Computed values

the reaction cyclo[CCCH(O)CHCH]* → CCHCHCH(C)O* on Ru(10-11) / harmonic transition-state theory on r²SCAN+rVV10//rev-vdW-DF2 (remark: the same calculation in rev-vdW-DF2 missed its lab check on barriers; the saddle has no imaginary mode on a rigid slab; DFT didn't follow the whole path) / log10 k_fwd (s⁻¹) at 200 °C 9.4 / log10 k_fwd (s⁻¹) at 300 °C 10.2 / log10 k_fwd (s⁻¹) at 400 °C 10.7 / log10(k_rev/s⁻¹) at 300 °C 2.3
CCHCC* → CHC* + C2* on Mo(110) / harmonic transition-state theory on r²SCAN+rVV10//rev-vdW-DF2 (remark: the same calculation in rev-vdW-DF2 missed its lab check on barriers) / log10 k_fwd (s⁻¹) at 200 °C 10.7 / log10 k_fwd (s⁻¹) at 300 °C 11.1 / log10 k_fwd (s⁻¹) at 400 °C 11.3 / log10 of the reverse reaction rate per site in s⁻¹ at unit coverages and 300 °C 0.5